PBEsol on HSE06 geometries run on zinc blende SiGe, carbon–hydrogen complex (C_Si–H_i), an ordered alloy, charge 0, spin 1/2, about C3v symmetry, nucleus: Ge with 1 H at 2.16 Å and 3 Si at 2.35 Å, with the most spin (remark: the isotropic part lacks core polarization) finished: isotropic hyperfine coupling A_iso of the ⁷³Ge nucleus = -22.0 MHz, ⁷³Ge dipolar hyperfine constant T (A∥ = a_iso + 2T) = -20.1 MHz